First-principles data

[HSEsol+SOC] La1 Rh1 Si2 (No. 11): computed band-gap energy = 0.00 eV; vs expt.: La1 Rh1 Si2 (oC16 (CeNiSi2 type), Cmcm): band gap = 0 eV (a metal, no gap)
[r2SCAN] (110) Pt1 Ta1 surface (No. 129), 11.8 Å film: WF = 4.76 eV
[HISS] O6 Ru1 Sr2 Ti1 (No. 225), Ba at the Sr position, 1 in 8 (remark: doubtful): DOS near E_F (about ±0.4 eV) = 0.001 states/eV per atom
[PET-OMat-S (machine-learned potential)] MgNi2In4 (R-3m): average volume per atom = 21.2 Å3/atom
[MACE-MPA-0 (machine-learned potential)] AgHg2GaTe4 (I-42m), P substituting for Te, 1 in 16: ΔE_sub = 0.62 eV
[MACE-MPA-0 (machine-learned potential)] (100) Cu4 Mn1 S5 surface (No. 82), 8.1 Å film: surface energy σ = 0.42 J m-2
[HSE06] Ga2 In1 Sn1 (No. 129): computed band-gap energy = 0.00 eV
[HSE06] (10-10) Al1 Gd1 Ni1 surface (No. 189), 17.7 Å film: magnetic moment per atom = 2.49 μ_B/atom
[PBEsol] IrAsTe (P21/c), (001) surface, 12.4 Å film: CBM depth below vacuum = 4.61 eV
[optB88-vdW] Pt2 S1 Se5 Ti1 (No. 156), neutral Pt vacancy defect (next to 6 Se), 36-atom cell: DOS near E_F (about ±0.4 eV) = 0.311 states/eV per atom
[PBEsol] Ba1 K1 O6 Ta2 (No. 225), neutral interstitial N atom, 30-atom cell: DOS near E_F (about ±0.4 eV) = 0.154 states/eV per atom
[GAM] (001) Ge1 Ti1 surface (No. 63), 5.5 Å film (remark: doubtful: it includes the strain energy of another functional's geometry): surface energy σ = 1.51 J m-2
[HSE06] Al5 Co4 Cu1 (No. 123), Sn at the Al position (site 1 of 3), 10% Sn: DOS near E_F (about ±0.4 eV) = 0.261 states/eV per atom
[PBEsol] (110) Ga1 Hf2 Nb1 surface (No. 123), 4.9 Å film: WF = 4.29 eV
[BEEF-vdW] (110) Cu2 La1 Sb1 Sn1 surface (No. 129), 8.8 Å film: DOS near E_F (about ±0.2 eV) = 0.402 states/eV per atom
[rVV10] La2SeSTe4 (Amm2), sheet, 1 layer (remark: doubtful: the differences between the cells may be largely numerical noise or rounding): WF = 5.06 eV
[PET-OMAD-S (machine-learned potential)] Pb2Sn2SSe3 (R-3m), neutral S-on-Se antisite (next to 3 Pb and 3 Sn), 32-atom cell, from the pure elements: defect formation energy = -0.01 eV
[r2SCAN] (10-10) Br3 Fr1 Mn1 surface (No. 194), 19.8 Å film (remark: not the ground state): maximum local spin moment = 4.602 μB
[r2SCAN] (10-10) Pd1 Si1 Ti1 surface (No. 189), 3.7 Å film: mean nearest-neighbour (NN) spacing = 2.497 Å, vertical distance between the film's topmost and bottommost nuclei = 2.664 Å, minimum distance between any two atoms = 2.420 Å
[r2SCAN] MgSiO3 ilmenite, Br at the O position, 4.17% Br: computed largest gap near E_F = 3.856 eV, computed HOMO-LUMO energy gap ΔE_HL = 1.285 eV; vs expt.: undoped MgSiO3 (enstatite, Pbca): band gap = 8.8 eV (300 K, normal-incidence specular reflectance)
[r2SCAN] Fe3 Pd5 (No. 65), neutral Pd vacancy defect (site 1 of 3), 32-atom cell: average outward displacement of the defect's nearest neighbors = -0.042 Å, displacement d_max of the most displaced host atom = 0.056 Å
[r2SCAN] B4 Co2 Ta1 (No. 71): DOS near E_F (about ±0.4 eV) = 0.285 states/eV per atom
[v2-sregTM] Bi1 Ga1 Sb2 Te6 (No. 1), ultrathin sheet, 2 layers (remark: doubtful): CBM depth below vacuum = 4.61 eV
[LAK] Ag1 Hf1 Sc1 Se4 (No. 74) (remark: doubtful: it includes the strain energy of another functional's geometry): ΔE_f = -1.36 eV atom⁻¹
[MACE-MPA-0 (machine-learned potential)] Zr4Cu3AuAlGa3 (R3m): G_VRH = 42.17 GPa, VRH Young's modulus = 110.8 GPa, largest normal-mode wavenumber at the simulation cell's Brillouin-zone center = 271.1 cm-1, energy of mixing ΔE_mix (reference states: Zr4Au4AlGa3 and Zr4Cu4AlGa3, both in space group P-43m) = 6.626 meV atom⁻¹, ν (Hill average) = 0.313, longitudinal wave velocity of the polycrystalline aggregate = 4.633 km s⁻¹
[WC] (111) I6 Rb2 Ru1 surface (No. 225), 6.4 Å film: maximum local spin moment = 1.399 μB
[r2SCAN] (0001) Mo2 Ta1 W2 surface (No. 166), 13.7 Å film: surface energy σ = 3.28 J m-2
[PBEsol] Mo7 Pt3 W2 (No. 6), neutral Pt-on-W antisite defect, 24-atom cell, from the pure elements: defect formation energy = -0.85 eV
[PBEsol] Al1 Se2 Y3, thin (001)-oriented layer, about 13 Å thick (on the ordered crystal's own axes), with La for the outermost Y: mean nearest-neighbour (NN) spacing = 2.866 Å, distance between the outermost atomic planes = 10.73 Å, shortest interatomic distance between a substituted site and the remainder of the film = 2.894 Å
[HSE06] (100) Co5 Mn1 Zn2 surface (No. 139), 6.0 Å film (remark: doubtful): WF = 4.50 eV
[r2SCAN+SOC] Ag5 Au6 Ge1 (No. 71): DOS near E_F (about ±0.4 eV) = 0.293 states/eV per atom
[vdW-DF-C09] (100) Cd2 Hg2 Mg1 Te5 surface (No. 44), 9.2 Å film: CBM depth below vacuum = 3.99 eV